crystal	space group	system	theory	remark	result
adsorbate-free Ir (111) facet	-	N atom (bonded to 2 C and Hf, and to Ir of the surface; one of 3 alike) of intact adsorbed HfCp(NMe2)3, adsorption density 0.98 nm⁻²	r2SCAN+rVV10	-	d(N–C) 1.47 angstrom; d(N–Hf) 2.16 angstrom; length of the N-Ir bond to the substrate 2.19 angstrom; z − z(top heavy atom of the adsorbate-free surface) 2.4 angstrom
Ta(NMe2)5 adsorbed on bare amorphous InGaZnO4	-	coverage 0.86 per nm², reacted: split into TaC8H24N4 (on Ga and O) and C2H6N (on Ga), 1 Ta-N bond opened	r2SCAN+rVV10	not checked against measurements; one small patch, and a learned potential made the glass; other products may be lower	energy of reactive adsorption from the gas phase, negative for exothermic adsorption -3.74 eV
α-quartz SiO2	No. 154	Au_i defect, charge +2, spin 1/2, about C2 symmetry, nucleus: Si with 4 O at 1.57 to 1.70 Å, 2.91 Å from the atom with the most spin, mean of 2 alike	DD-PBE0 on HSE06 geometries	the isotropic part lacks core polarization	isotropic ²⁹Si hyperfine parameter A_iso 4.00 MHz; axial component b of the ²⁹Si hyperfine tensor (A∥ = a + 2b) 0.36 MHz
P42/nmc tetragonal Hf0.5Zr0.5O2, Sr on 6.25% of cation sites, compensating O vacancies on 3.12% of O sites	-	coherent with the (111) plane of the polar phase at -2% biaxial strain, in its own most stable orientation, one SQS supercell (Hf15Zr15Sr2O62)	r2SCAN	not checked against measurements; the tetragonal cell is distorted, and is tetragonal only on average	mean optical dielectric constant 4.75
gaseous CH3NC(CH3)NCO	-	-	PBE0-D3(BJ)	-	C-H bond length 1.09 angstrom; shortest C-N bond length 1.210 angstrom; r_max(C–N) 1.44 angstrom; C-C distance 1.49 Å; C-O bond length 1.16 angstrom
sphalerite-structure GaN:B (16.7 at.% of cations)	-	relaxed lattice parameters and positions (zero stress), one Ga40B8N48 SQS, no configurational averaging	r2SCAN+rVV10	-	average effective coordination number of Ga 4.0; mean bond distance of Ga to its bonded neighbours 1.932 angstrom; average effective coordination number of B 3.8; mean bond distance of B to its bonded neighbours 1.644 angstrom; average effective coordination number of N 3.5; mean bond distance of N to its bonded neighbours 1.842 angstrom
CH3OH* + Cl* → CH3O* + HCl* on Rh(111) (6.0 Cl/nm² precoverage)	-	1.01 nm² surface supercell	RPBE//rev-vdW-DF2	the clean surface's value is doubtful	ETS(covered) − ETS(clean), both relative to the gas phase 0.59 eV
amorphous SiCN:H dielectric whose H atomic fraction is 39% (represented by Si36N22C28H54)	-	reaction Si-C + CH3OH → Si-OCH3 + H-C of one molecule with one Si-C bond, one bond picked for low TS energy, initial length 1.96 Å, attacked Si coordination: 1 N + 3 C, leaving C coordination: 1 H + 3 Si (102°, 111°, 121° to the bond), values for the product	r2SCAN+rVV10	the glass is a bond-switching model	distance between the attacked Si and the leaving C 3.60 angstrom; d(Si–O) between the attacked atom and the O from the molecule 1.64 angstrom; r(O_mol···H_transferred) 1.90 angstrom; distance between the leaving C and the transferred H 1.09 angstrom
Si(100)-(2×1):H,OH with one of each on every dimer and all OH along the same edge of the row	-	Hf atom (in C9H24HfN3; bonded to 3 N, and to O of the surface) of the adsorbed product of the step O-H* + Hf(NEtMe)4 → O-Hf(NEtMe)3* + HNEtMe, adsorption density 0.85 nm⁻²	r2SCAN ΔSCF on r2SCAN+rVV10 geometries	not checked against measurements; the product may have lower forms; less sure, as electrons probably drifted into a level that the hole pulls down; less sure for a transition metal in a compound	Hf 4f7/2 core-level shift (CLS) referenced to Hf coordinated by 4 N in the free Hf(NEtMe)4 molecule -0.08 eV; final-state (screening) part of the Hf 4f7/2 shift (relative to Hf bonded to 4 N in gaseous Hf(NEtMe)4) -0.98 eV
OH-covered Cu2O(100) (5.6 bridging OH per nm²), a model for native Cu oxide	-	reaction C5H7O2* + H2O → Hacac + OH* at a full inhibitor layer of acetylacetone (enol) (bound by Hacac + OH* → C5H7O2* + H2O; 2.8 per nm²), 1.43 nm² surface unit cell	r2SCAN+rVV10	this method missed its lab check on layers' densities and losses	reaction energy from the separated reactants to the adsorbed products -0.42 eV; reaction energy from the separated reactants to the separated products 0.35 eV; E_des of the gaseous product 0.77 eV
gaseous CoCp(NH3)⁺	-	quartet, cation of: ammine(cyclopentadienyl)cobalt	ωB97X-D3(BJ)	-	Hirshfeld charge of the cobalt atom 0.45 e; Hirshfeld charge on the Cp ligand 0.18 e; Hirshfeld ligand charge q(NH₃) 0.37 e; Hirshfeld spin density on Co 2.58; cyclopentadienyl ligand spin population from Hirshfeld analysis 0.38; NH3 Hirshfeld spin population 0.04
cyclo[C(C(C)(CH3))CCC(CH)CHCH]* → cyclo[C(C(C)(CH3))CCC(C)CHCH]* + H* on Ru(0001)	-	-	RPBE//rev-vdW-DF2	not checked against measurements	reaction energy for separately adsorbed reactants and products -0.04 eV
reaction of GaF3 with SiH2Cl2 to form Ga(SiHCl2)F2 and HF in the gas phase	-	-	transition-state theory with Eckart tunneling on PBE0-D3(BJ)//ωB97X-D3(BJ)	not checked against measurements	log10 k at 100 °C (high-pressure limit, k in cm³ molecule⁻¹ s⁻¹) -29.8; log10 k at 200 °C (high-pressure limit, k in cm³ molecule⁻¹ s⁻¹) -26.5; log10 k at 300 °C (high-pressure limit, k in cm³ molecule⁻¹ s⁻¹) -24.3; log10 k at 400 °C (high-pressure limit, k in cm³ molecule⁻¹ s⁻¹) -22.7
amorphous 10:1:1 indium-gallium-zinc oxide	-	O atom (bonded to 4 In; 2.63 Å from the defect) at an O vacancy (charge +2; the missing O was bonded to 4 In; nearest metals In at 2.3 Å, In at 2.4 Å, In at 2.4 Å, In at 2.8 Å and In at 3.4 Å)	LAK on r2SCAN geometries	such values missed their lab check; a learned potential made the glass	C_Q (e²qQ/h) of ¹⁷O 3.60 MHz
As + Sb system (two neutral atoms in free space)	-	ΔE = E_pair − ΣE_atom, lowest electronic state identified	scalar-relativistic r2SCAN	not checked against measurements	E_int at R = 0.7 Å 820.5 eV; E_int at R = 0.8 Å 501.2 eV; E_int at R = 0.9 Å 305.7 eV; E_int at R = 1 Å 189.4 eV; E_int at R = 1.1 Å 120.1 eV; E_int at R = 1.2 Å 77.59 eV
Ti(NH2)* → Ti* + NH2* step on nitrogen/titanium-terminated TiN(100)	-	-	rev-vdW-DF2	-	r(Ti···N) of the scissile bond in the transition structure 4.30 angstrom; imaginary frequency of the transition state (magnitude, rigid slab) 89 cm-1; transition-state net Bader charge of the adsorbate 0.17 e; zero-point energy correction to the forward activation energy -0.01 eV
adsorbate-free (111) surface of CoSi2 with Si/Co/Si as its top three atomic layers	-	C atom (bonded to H, C and S, and to Si of the surface; one of 2 alike) of intact adsorbed thiophene, adsorption density 0.91 nm⁻²	r2SCAN ΔSCF on r2SCAN+rVV10 geometries	not checked against measurements	core-level C 1s binding-energy shift (relative to C bonded to H, C and S in gaseous thiophene, after adding the adsorbate-free surface's work function) -0.92 eV; initial-state part of the C 1s shift (relative to C bonded to H, C and S in gaseous thiophene, after adding the adsorbate-free surface's work function) 1.74 eV; final-state (screening) part of the C 1s shift (relative to C bonded to H, C and S in gaseous thiophene, after adding the adsorbate-free surface's work function) -2.66 eV
ferroelectric orthorhombic HfO2	-	V_Hf defect, spin-polarized, total moment 1 μB at charge state -3 and 0 μB at charge state -4, not the lowest-energy structure but a metastable one at charge state -4	r2SCAN + one-dimensional multiphonon theory with HSE06 coupling	one charge is never the lowest (negative U); from an extrapolated curve; other routes probably dominate; such values missed their lab check badly, and real capture can be far faster	direct multiphonon hole capture cross-section at 300 K, charge state -4 3.8e-15 cm²
interstitial H in a stack of amorphous HfO2 between Pt(111) electrodes	-	1.9 Å from the electrode's outer plane at interface 1, 9.9×10¹³ per cm²	r2SCAN	one site in one model; not checked against measurements	defect formation energy, EF set by the metal electrode, μ from the total energy of the H2 molecule -0.86 eV
single Ir atom adsorbed on W(110) precovered with a (2×1) half monolayer of O in threefold hollows	-	-	transition-state theory on RPBE with r2SCAN+rVV10's prefactor	the same calculation in r2SCAN+rVV10 missed its lab check on barriers; the prefactor is assumed, and may be tenfold off	jump rate per path in the next-easiest direction after the easiest at 25 °C 1.5e-27 s⁻¹; jump rate per path in the next-easiest direction after the easiest at 100 °C 1.1e-19 s⁻¹; jump rate per path in the next-easiest direction after the easiest at 250 °C 9.8e-11 s⁻¹; jump rate per path in the next-easiest direction after the easiest at 400 °C 9e-06 s⁻¹
β-Ga2O3	C2/m	N on O's site, on the O site with 3 Ga neighbours at a mean 1.91 Å, net spin 1 μB at charge +4 and 0 μB at charge +3	DD-r2SCAN	it has rearranged away from the named sites; the same atoms are lower as another defect; one charge is never the lowest (negative U); the spin is unsure; the host also self-traps holes; such values missed their lab check	vertical photoionisation energy for hole release from charge state +4 3.61 eV
bare NiAl(110) surface	-	O atom (bonded to Mo, and to Al of the surface) of intact adsorbed MoOCl4, adsorption density 1.08 nm⁻²	RPBE ΔSCF on r2SCAN+rVV10 geometries	its lab check passed, but had no case like this; may be in another magnetic state; at best metastable, as a reacted form is lower	O 1s BE (vs. EF, one-point calibration to experiment) 529.78 eV
bare RuAl(110) surface	-	surface Ru atom (bonded to H, 6 Al and 4 Ru, and to Si of the adsorbate; 0.1 Å above the adsorbate-free surface's top heavy atom; one of 2 alike) beside reacted SiH3(NiPr2) (split into C6H15NSi (on Al and Ru) and 2 × H (on Ru)), adsorption density 1.00 nm⁻²	RPBE ΔSCF on r2SCAN+rVV10 geometries	its lab check passed, but had no case like this; its calibration, in a metal, may not carry over; other products may be lower	Ru 3d5/2 BE (vs. EF, one-point calibration to experiment) 278.97 eV
solid Zn(phen)(acac)2	-	molecular crystal, space group Pbcn, 4 formula units per primitive cell	rev-vdW-DF2	-	mass per unit volume 1.498 g cm⁻³; minimum cell length 10.118 angstrom; second-largest lattice constant 12.412 angstrom; max(a, b, c) 15.669 angstrom